Simulation summary

Q: What does r2SCAN give for ordered CuAl₀.₇₅Ga₀.₂₅O₂ (#12)?
A: The mixing enthalpy with respect to P63/mmc CuAlO₂ and P63/mmc CuGaO₂ is 7.714 meV atom⁻¹.

Task: estimate the WC result for Cu2AlGaO4 (Imm2) (remark: doubtful: it includes the strain energy of another functional's geometry).
Answer: mixing enthalpy with respect to P63/mmc CuAlO₂ and P63/mmc CuGaO₂ 7.834 meV atom⁻¹